Simulation summary

Formula & Space group & Method & Remark & Result \\
\hline
Cr$_2$Pd$_5$Pt & I4/mmm & DFT (PBEsol) & not the ground state & MCA energy density (+ easy axis, − easy plane) 3.961 MJ/m³; orbital contribution to the magnetic moment of the most magnetic element 0.059 Bohr magnetons; alloy formation enthalpy from the Pm$\bar{3}$m parent compounds CrPt$_3$ and CrPd$_3$ -9.614 meV atom⁻¹; VRH Poisson's ratio 0.307; polycrystalline P-wave velocity 5.193 km/s; transverse wave speed c$_T$ in a polycrystalline solid 2.739 km/s \\
GaAlFe6Si4 & P6/mmm & DFT-LDA & - & MCA energy density (+ easy axis, − easy plane) 1.559 MJ/m³; orbital contribution to the magnetic moment of the most magnetic element 0.054 Bohr magnetons; alloy formation enthalpy from the P6/mmm parent compounds Fe$_3$GaSi$_2$ and Fe$_3$AlSi$_2$ -0.689 meV atom⁻¹; VRH Poisson's ratio 0.266; polycrystalline P-wave velocity 7.514 km/s; transverse wave speed c$_T$ in a polycrystalline solid 4.245 km/s \\